Computed values

SiO2 on GaN(1-100), N atom (bonded to 1 Si at 1.76 Å and 3 Ga at 1.92 to 2.02 Å; 2.0 Å from the defect's centre; 0.9 Å into the GaN from the interface) at a Ga dangling bond (backed by three N) (charge 0; spin moment 1 μB; 0.6 Å into the GaN from the interface) in a stack / PBEsol ΔSCF on HSE06 geometries (remark: atoms' shifts narrowly missed their lab check; one small model of the interface) / initial-state component of the N 1s binding-energy shift, referenced to the average peak position inside the pristine GaN: -0.37 eV / screening contribution to the N 1s core-level shift, referenced to the average inside the GaN without the defect: 0.29 eV
fully strained Al$_{0.25}$Ga$_{0.75}$N on (0001) GaN, N atom (bonded to 4 Ga at 1.95 to 2.00 Å; 3.1 Å from the defect's centre; 6.2 Å into the GaN from the interface at the N face (000-1) of GaN) at an N vacancy (charge 0; spin moment 1 μB; 6.2 Å into the GaN from the interface at the N face (000-1) of GaN) in a stack / PBEsol ΔSCF on HSE06 geometries (remark: atoms' shifts narrowly missed their lab check; one small model of the interface; the alloy is an ordered stand-in) / ΔE$_{B}$^initial(N 1s) vs. the same atom without the defect: 0.15 eV / final-state component of the N 1s CLS vs. the same atom in the defect-free cell: -0.15 eV